Calculated properties

interstitial Cl in amorphous InGaZnO4, mean over sites; DD-PBE0 + transition-state theory with r²SCAN prefactors (remark: a learned potential made the glass; not checked against measurements; a lower hop is often missed; one hop doesn't show how mobile it is); decimal logarithm of the per-second rate for Cl hopping to another site over the lowest barrier, charge -1, at 100 °C: -3.8; decimal logarithm of the per-second rate for Cl hopping to another site over the lowest barrier, charge -1, at 250 °C: 1.0; decimal logarithm of the per-second rate for Cl hopping to another site over the lowest barrier, charge -1, at 400 °C: 3.6